RPBE//rev-vdW-DF2 predicts that Al(CH3)3 adsorbed on Mo(110) precovered with 7.1 CH3 per nm² (1.12 nm² cell) (remark: a rough estimate, and no saddle; the path's top lies elsewhere) has an E_pen through the adlayer (relative to the gas phase) of 2.08 eV.
RPBE//rev-vdW-DF2 gives Ru(C2H5)Cp(CO)2 adsorbed on Ru(0001) precovered with 10.1 O per nm² (1.59 nm² cell) (remark: a rough estimate, and no saddle; the path's top lies elsewhere) an E_pen through the adlayer (relative to the gas phase) of 3.42 eV.
r2SCAN+rVV10//rev-vdW-DF2 gives Al(CH₃)₃ adsorbed on the mixed aluminum/nickel-terminated (110) face of NiAl already covered with 7.5 chlorine atoms per square nanometer (lateral cell area: 0.94 nm²) (remark: a rough estimate, and no saddle) an E_pen through the adlayer (relative to the gas phase) of -0.05 eV.
optB88-vdW//rev-vdW-DF2 gives Al(C₂H₅)₃ on the Al-terminated CuAl₂(001) slab (θ phase, initial Cl adatom density 8.2 per nm²) (lateral cell area: 1.46 nm²) (remark: a rough estimate, and no saddle) an E_pen through the adlayer (relative to the gas phase) of -0.09 eV.
rev-vdW-DF2 gives RhCl(PF3)2 adsorbed on Rh(111) precovered with 5.1 C2H5 per nm² (1.57 nm² cell) (remark: a rough estimate, and no saddle) an E_pen through the adlayer (relative to the gas phase) of 0.35 eV.
r2SCAN+rVV10//rev-vdW-DF2 predicts that SiH₄ on Si-terminated C54 TiSi₂(111) with preadsorbed N(CH₃)₂ (3.7 nm⁻²) (lateral cell area: 1.36 nm²) (remark: a rough estimate, and no saddle) has an E_pen through the adlayer (relative to the gas phase) of 0.19 eV.
optB88-vdW//rev-vdW-DF2 gives H2 adsorbed on Ir(111) precovered with 6.8 I per nm² (1.03 nm² cell) (remark: a rough estimate, and no saddle) an E_pen through the adlayer (relative to the gas phase) of 0.64 eV.
RPBE//rev-vdW-DF2 gives Ta(CH₃O)₅ on Al-terminated Al₃Ta(110) with a preadsorbed CH₃ density of 7.5 × 10¹⁴ cm⁻² (lateral cell area: 1.86 nm²) (remark: a rough estimate, and no saddle; the path's top lies elsewhere) an E_pen through the adlayer (relative to the gas phase) of 3.60 eV.